DFT results

formula	symmetry	case	functional	result
LaNiCu2 intermetallic	R3m	(11-20) facet, film 8.2 angstroms in thickness	PET-OMat-S (machine-learned potential)	surface energy per unit area 1.22 J/m²
calcium ruthenium iridium silicide Ca2RuIr3Si4	P-4m2	substitutional La impurity at the Ca site, 1 out of 8	r2SCAN+SOC	substitution energy -0.70 eV
copper vanadium sulfide Cu2VS4	P-42m	sheet, 1-layer	HSE06+D3(BJ)	calculated electronic band gap 0.00 eV
AuBi	P63/mmc	-	HSEsol	volume per atom 24.7 Å3/atom